- rhombohedral CoPtNiSi3(11-20) surface [#160], 3.7 Å film: PBEsol (remark: doubtful: the cells may differ in a second way, such as a distortion that only some of them made, so their differences needn't come from the stated change) D(E) averaged from about 0.2 eV below to about 0.2 eV above E$_F$ 0.706 states/eV per atom
- InGa2Sb3 [Cmc21], (110) surface, 8.6 Å film: PBEsol ionization potential 4.71 eV
- orthorhombic NaAcPb2Se3S [Imm2]: HSE06 density 6.704 g/cc, mean NN distance 3.033 angstrom, unit cell dimension a 6.103 angstrom, unit-cell parameter b 6.164 angstrom, length of lattice vector c 12.29 angstrom, average distance from S to its 6 nearest neighbors 3.048 angstrom
- Cd2CuP2O8 [P-1], (001) surface, 6.5 Å film: HISS calculated bandgap 4.95 eV
- Nb$_4$O$_5$ [P4$_2$/nmc, tetragonal], Zr replacing Nb (Zr$_\text{Nb}$), site fraction 1/16: r2SCAN+SOC (remark: doubtful: it includes the strain energy of another functional's geometry) substitution energy -1.21 eV
- MgCd$_2$Hg$_2$Te$_5$ [Cm, monoclinic], vanadium replacing Cd (site 2 of 2), site fraction 1/6: HISS (remark: doubtful) calculated largest spacing between adjacent energy levels near the Fermi level 1.324 eV
- ZrBi [P4/nmm], (110) surface, 11.2 Å film: LDA calculated bandgap 0.00 eV
- TaSi2 [P3112], V substituting for Si, 1 in 18: r2SCAN+SOC substitution energy 1.24 eV